[PBE0-D3(BJ)/SMD//B3LYP-D4 with no outer waters] aqueous conversion of [Fe(C2HO4)(H2O)4]⁺ (octahedral, quintet, ligand bound by 2 carboxyl O, protonated at carboxyl O) to [Fe(C2HO4)(H2O)5]⁺ (octahedral, quintet, ligand bound by 1 carboxyl O, protonated at carboxyl O), balanced by liquid water; ligand, in any protonation state: oxalate (remark: not checked against measurements): standard Gibbs energy change at 25 °C = 14.5 kJ/mol